Computed values

According to PBE+D3(BJ), In<sub>3</sub>GaSe<sub>4</sub> (space group P3m1) ((0001) plane strained biaxially by +2%) has an energy relative to the unstrained structure of 5.214 meV atom⁻¹ and a mean in-plane stress (negative in compression) of 1.428 GPa.